Simulation summary

Q: What does PBEsol ΔSCF on r2SCAN+rVV10 geometries give for a surface Hf atom (bonded to 4 F and 4 O; 2.2 Å below the adsorbate-free surface's top heavy atom) beside intact adsorbed PH3 on fluorinated (-111) surface of monoclinic HfO2 with 18.3 F atoms per nm² (surface coverage 0.76 nm⁻²) (remark: its lab check passed, but had no case like this; the surface is metastable, as it has a lower form; a bond of the surface opens; less sure for a transition metal in a compound)?
A: The core-level Hf 4f7/2 binding-energy shift (relative to the substrate's own line) is 0.95 eV.